One H2 molecule in low-density amorphous form of SiO2 (at one cell's bottleneck, in a ring of 8 Si and 8 O atoms, centred 2.79 Å from the nearest atom of the undisturbed glass, closest contact H to O 2.58 Å) was studied in r2SCAN+rVV10 (remark: not checked against measurements; the glass is a bond-switching model), where its percolation barrier for permeation through the glass, measured from the free gas equals -0.05 eV, its energy barrier for diffusion along the easiest path through the glass (highest point minus lowest-energy site) equals 0.07 eV and its zero-point energy correction to the permeation barrier equals 0.06 eV. Within r2SCAN+rVV10, perovskite BaTiO3 with 2 Al for Ti and 1 O vacancy in 8 formula units (lowest arrangement found, stress-free, space group P4mm, pseudocubic axes a ≤ b ≤ c) (remark: not checked against measurements; the cell is polar, so this may be a frozen ferroelectric's response; includes local shifts around the defects) is found to have an ionic polarization calculated from formal charges of 16.3 μC/cm². Within r2SCAN+rVV10, a shorted thin-film capacitor of wurtzite-structured AlN(0001) with Si-terminated CoSi2(001) as top and bottom electrodes (8 cation planes thick, fluorite-type CoSi2 strained to fit the film, abrupt single-domain model, planes counted from the interface that the polarization points away from) (remark: not checked against measurements; an electrode reconstructed) is found to have a DOS at the Fermi level in cation layer 1 of 0.0018 per eV per cation, a DOS at the Fermi level in cation layer 2 of 0.00015 per eV per cation, a DOS at the Fermi level in cation layer 3 of 1.5e-05 per eV per cation, a DOS at the Fermi level in cation layer 4 of 4.8e-06 per eV per cation, a DOS at the Fermi level in cation layer 5 of 1.7e-05 per eV per cation and a DOS at the Fermi level in cation layer 6 of 0.00025 per eV per cation. Within r²SCAN, the cesium oxide Cs7O (P-6m2) (r2SCAN structure) is found to have a G/A (ballistic) across (0001) of 0.0987 ×10¹⁵ S/m², a G/A (ballistic) across (10-10) of 0.105 ×10¹⁵ S/m², a G/A (ballistic) across (11-20) of 0.108 ×10¹⁵ S/m² and a G/A (ballistic) across (10-11) of 0.111 ×10¹⁵ S/m². Ruthenium at the carbon position in beta-SiC (neutral) was studied in r2SCAN + T-matrix and Boltzmann transport (remark: this method missed its lab check; may not be converged in the phonon mesh; rough, as it's largely extrapolated to long waves), where its lattice thermal conductivity at 300 K for a defect concentration of 1 × 10²¹ cm⁻³ equals 62.2 W/mK. Within optB88-vdW//rev-vdW-DF2, Ru(dmbd)(CO)2 adsorbed on Ru(10-11) (dmbd: 2,3-dimethylbutadiene) (remark: the same calculation in rev-vdW-DF2 missed its lab check) is found to have a ΔE_form (ref. Ru(s), CH4(g), H2O(g), H2(g)) of 5.54 eV. The IDB*-type inversion domain boundary on the (11-20) plane of gallium nitride GaN (P6_3mc) (repeated every 30 Å) was studied in HSE06 on r2SCAN geometries (remark: not checked against measurements; a shift away from the gap comes only from the repetition), where its calculated decrease in band gap equals -0.010 eV, its ΔE_VBM (E_VBM minus that of the perfect crystal) equals 0.006 eV and its conduction-band-edge shift with respect to the defect-free crystal, ΔE_CBM equals 0.016 eV. An O atom (bonded to 1 In, 1 Ga and 1 Zn; 2.32 Å from the defect) at interstitial H (charge -1; as a hydroxyl; nearest metals In at 2.5 Å, Zn at 2.5 Å, In at 2.8 Å, Ga at 2.9 Å and In at 3.0 Å) in low-density amorphous InGaZnO4 (4.75 g/cm³) was studied in LAK on r2SCAN geometries (remark: such values missed their lab check; a learned potential made the glass; metals trap two of the electrons, and in HSE06 such forms are almost never as stable as charge +1), where its nuclear quadrupole coupling constant C_Q of ¹⁷O equals 4.80 MHz. AlMe3 adsorbed on fluorinated anatase TiO2(001), with 4.7 terminal F per nm² (coverage 0.78 per nm², intact) was studied in r2SCAN+rVV10 (remark: the real surface's reconstruction is left out; at best metastable, as a reacted form is lower in r2SCAN+rVV10), where its adsorbate net charge from Bader analysis equals 0.25 e and its vacuum energy level shift on adsorption equals -0.31 eV. Within r2SCAN+rVV10, H2O2(ads) on a-HfO2, OH site density 6.7 /nm² (coverage 0.84 per nm², intact) (remark: one small patch, and a learned potential made the glass) is found to have a shortest O-Hf bond length between adsorbate and surface of 2.38 Å, a H-bond distance (shortest), adsorbate O-H donor, H···O acceptor of 1.58 Å, a largest-magnitude change in O-H bond length on adsorption (signed) of 0.054 Å and a largest Δd(O-O) on adsorption of 0.008 Å. Ge–O bond cleavage in Ge(OH)3-OGeH3 (a cluster model of GeO2) by HF in aqueous solution (3 further explicit waters, etchant at 1 mol/L, associative path) was studied in ωB97M-V/SMD//B3LYP-D4 (remark: this method missed its lab check; in ωB97M-V/SMD it lies below a neighboring minimum, so is no barrier from that side), where its ΔG(separated reactants → TS2) at 25 °C (H transfer) equals 15.2 kJ/mol. the reaction RhO(cod)* → RhO* + cod* on Rh(211) (cod: 1,5-cyclooctadiene) was studied in optB88-vdW//rev-vdW-DF2 (remark: the same calculation in rev-vdW-DF2 missed its lab check), where its activation barrier relative to the adsorbed reactant equals 0.61 eV. An aluminum vacancy in intermetallic NiAl (Pm-3m) was studied in r²SCAN, where its ΔV_rel, 216-site supercell equals -5.5 Å3 and its vacancy-to-nearest-Ni distance equals 2.45 Å. Within ωB97M-V//ωB97X-D3(BJ), the gas-phase dissociation CFCl2Br⁺ (in loosely held pieces) → CFCl2 + Br⁺ (remark: not checked against measurements) is found to have a dissociation energy at 0 K of 3.84 eV. Within r²SCAN, an unsupported 0.61-nm-thick nanosheet with (100) faces, made of intermetallic Al3Sc (Pm-3m) (3 atomic layers, both faces Al-terminated, with 6 O atoms/nm² adsorbed in an ordered layer on the top face, 300 K, current along [010]) (remark: not checked against measurements) is found to have a width-normalised ballistic conductance for a chemical potential shift of -0.2 eV of 5.22 G₀/nm, a width-normalised ballistic conductance for a chemical potential shift of -0.1 eV of 5.47 G₀/nm, a width-normalised ballistic conductance for a chemical potential shift of +0.1 eV of 3.77 G₀/nm and a width-normalised ballistic conductance for a chemical potential shift of +0.2 eV of 3.60 G₀/nm. gaseous WO (name: tungsten monoxide) was studied in PBE0-D3(BJ)//ωB97X-D3(BJ) (remark: not checked against measurements; includes a large, rough spin-orbit shift), where its VDE (anion) equals 1.19 eV.